1. an O vacancy near the interface of amorphous HfO2 on amorphous In3GaZn2O8, 0.7 Å into the amorphous In3GaZn2O8 from interface 2, at a site bonded to 1 Hf + 3 In: TASK (remark: one site in one model; shallow levels aren't counted; a lower structure may be missing) energetically favored charge state with the Fermi level at the top of the valence band of amorphous In3GaZn2O8 2 e, stable charge state with the Fermi level at the conduction band minimum of a-In3GaZn2O8 0.00 e